Computed values

Compound; Symmetry; Method; Result
GeTe (germanium monotelluride); Pmmn, orthorhombic; r2SCAN+rVV10; distance to the next valence band 0.65 eV
Fr₂TlCoF₆; Immm, orthorhombic; r2SCAN+U; distance to the next valence band of its spin 0.52 eV
K₂PaNpSe₄; P2/m, monoclinic; r2SCAN+rVV10; states at Fermi level with spin-orbit coupling 0.45 per eV per atom
Cu₃In; I4/mmm, tetragonal; r2SCAN; "unscreened plasma energy of free electrons 9.20 eV; least unscreened plasma energy over polarisations 9.14 eV; lowest plasmon 12.06 eV; plasmonic quality −ε1/ε2 at 633 nm 1.3; sunlight absorbed by an opaque piece 21 %; daylight through a 10 nm film 39 %"